Computed values

Formula; Symmetry; Method; D(E) averaged from about 0.2 eV below to about 0.2 eV above E_F [states/eV per atom]
Ni3PtSi4; Pm; PBEsol; 0.268